Simulation summary

DFT-LDA run on Zr₄Au₄AlGa₃ (P4̄3m, cubic) (remark: doubtful: it includes the strain energy of another functional's geometry) finished: mixing energy relative to ZrAuGa and ZrAuAl in the F4̄3m structure = -0.170 meV/atom
DFT (r2SCAN) run on Mo₂SSe₂Te, phosphorus incorporated on the selenium sublattice (site 2 of 2) in a sheet, site fraction 1/12 finished: total spin magnetic moment of the cell = 1 μB, largest on-site spin moment = 0.226 μB
hybrid DFT (HSE06) run on Sc2CrC2 (C2/m), (001) surface, 5.5 Å film finished: calculated electronic band gap = 0.00 eV
DFT (r2SCAN) run on B2 VRu (Pm-3m), Sn substituting for V, 1 in 16 finished: a = 3.002 Å, average distance from the impurity site to the 8 nearest atoms = 2.682 Å, per-atom volume change ΔV/V0 = 1.570 %
vdW-DF run on Ta₄MoRuC₂N₄ (Cm, monoclinic) finished: V/N = 12.1 Å³/atom
DFT (r2SCAN) run on Sr₂YO₃ (C2/m, monoclinic) finished: V/N = 15.8 Å³/atom
hybrid DFT (HSE06) run on Sc₂PtPdGa₄ (Amm2, orthorhombic) (remark: doubtful: it includes the strain energy of another functional's geometry) finished: enthalpy of formation = -0.95 eV atom⁻¹
PET-OMat-S (machine-learned potential) run on gupeiite (Fe₃Si), aluminum incorporated on the iron sublattice (next to 8 Fe), site fraction 1/24 finished: energy of substitution = -0.50 eV